Calculated properties

We ran vdW-DF2 on a neutral missing Sn atom (VSn) (site 1 of 2) in orthorhombic Co1 Sc1 Sn4 (Fmmm) (24-atom cell) and found that its DOS within ~0.4 eV of EF is 0.614 states/eV per atom.